Simulation summary

With PBEsol, we obtain for defect pyrochlore lead metastannate a mean density of states in a window of roughly ±0.4 eV centred on EF of 0.668 states/eV per atom.

With PBEsol, we obtain for W5Co2Ni5 [C2/m] a D_calc of 14.74 g/cm3, an avg. NN distance rNN of 2.547 Å, a length of lattice vector a of 11.08 Å, a b lattice parameter of 3.668 Å, a unit-cell parameter c of 8.270 Å and a lattice parameter β (conventional cell) of 116.9 deg.

Calculations on vanadium monoselenide (VSe) [Cmcm] (+1.5% uniaxial strain along [010]) with PBEsol yield a d_max from V to its first coordination shell of 2.574 Å and an avg. transverse strain εT of -0.411 %.

Calculations on LiNbN2 [R-3m] with SCAN yield a computed band-gap energy of 1.36 eV.

Calculations on KAg3ZnC6N6 [P312] (on the lattice of KAg3CdC6N6) with HSE06 yield a computed band-gap energy of 4.12 eV.

With HSE12s, we obtain for sulfur dioxide (SO2) [Aea2] (at 3 GPa) an electron effective mass m* of 1.80 mₑ.

With LDA, we obtain for alpha-B [R-3m] (+2.4% biaxial strain in the (11-20) plane, other dimensions held) a computed min. direct gap of 1.949 eV. Experiment gives B (amorphous) a smallest direct gap of 1.38 eV (film, from spectral dependence of imaginary permittivity, optical constants).

Calculations on Y5CSe4 [I4/m] with HSE06 yield a mean density of states in a window of roughly ±0.2 eV centred on EF of 0.393 states/eV per atom.

Calculations on TaPt2Ni [I4/mmm] with BEEF-vdW yield a computed band-gap energy of 0.00 eV.

Calculations on Sc2TeS [R-3m] (on the lattice of Y2TeS) with HISS yield a computed band-gap energy of 0.00 eV.

With HSE06, we obtain for AgCuSnTe3 [P21/m] a mean density of states in a window of roughly ±0.4 eV centred on EF of 0.347 states/eV per atom.

Calculations on BaNiO3-type barium titanium selenide with r²SCAN yield a length of lattice vector a of 7.083 Å, a unit-cell parameter c of 6.055 Å, a D_calc of 5.328 g/cm3, an avg. NN distance rNN of 2.755 Å, a min. Ba–1NN distance of 3.542 Å and a d_max from Ba to its first coordination shell of 3.644 Å. When it is measured, a = 7.054, c = 6.033 Å (2H-BaNiO3 type).

With PET-OMat-S (machine-learned potential), we obtain for lutetium dicarbide (LuC2) [C2/m] an average volume per atom of 12.3 Å3/atom.

With TM, we obtain for C3H9ClSn [P21/m] (at 2 GPa) a computed band-gap energy of 4.94 eV.

Calculations on antifluorite potassium hexachlororhenate [Fm-3m] (+1.5% uniaxial strain along [001]) with MACE-MPA-0 (machine-learned potential) (remark: not the ground state) yield a strain energy of 0.277 meV/atom and a uniaxial stress (tension positive) of 0.206 GPa.

With rev-vdW-DF2, we obtain for Sb3AsS3 [R-3m] an average volume per atom of 24.9 Å3/atom.

With HSE06, we obtain for ScIrPdB2 [I-4m2] a stiffness matrix element C33 of 392.2 GPa, a stiffness matrix element C44 of 131.7 GPa, an isotropic Poisson ratio (VRH) of 0.256, a vL (polycrystal) of 6.462 km s⁻¹, a speed of sound (shear waves, polycrystal) of 3.700 km s⁻¹ and a Debye temperature from elastic wave velocities of 532.7 K.

Calculations on BaFe2Ga5 [Immm] with SevenNet-0 (machine-learned potential) yield a min. optical phonon freq. at Γ (imag. as negative) of 14.64 1/cm.

Calculations on Ta2Nb2Ru5Co [P-1] with PBEsol (remark: doubtful: it relaxed to a cell whose proportions differ from the given one's by over 8%) yield a ΔEf of -0.25 eV atom⁻¹.

With r²SCAN, we obtain for Y4S3O4 [Amm2] an average volume per atom of 16.9 Å3/atom.

Calculations on ordered Ba0.5Sr0.5NiRh2In4 [P2/m] with PET-OMat-S (machine-learned potential) yield an average volume per atom of 22.2 Å3/atom.

With r²SCAN, we obtain for ordered LaSe0.8S0.2 [I4/mmm] an average volume per atom of 27.9 Å3/atom.

With LAK, we obtain for ordered Cd0.25Zn0.75O [Cm] (on the lattice of MgZn3O4) an electron effective mass m* of 0.19 mₑ.

With HSE06, we obtain for WRu6Al5 [Cmmm] a mean density of states in a window of roughly ±0.4 eV centred on EF of 0.336 states/eV per atom.